Q: What does rVV10 give for SnPbGe2Te6 [P312] (+1% biaxial strain in the (0001) plane, other dimensions held)?
A: The DOS within ~0.2 eV of EF is 0.498 states/eV per atom, the strain energy per atom is 1.617 meV atom⁻¹ and the avg. in-plane stress (+ = tension) is 0.693 GPa.